DFT results

## orthorhombic GaAlZn₄Hf₁₀ in Cmmm, #65
OFR2 results
remark: doubtful: it includes the strain energy of another functional's geometry
ΔH_mix relative to Hf₅Zn₂Al (I4/mmm) and Hf₅Zn₂Ga (I4/mmm): 0.549 meV/atom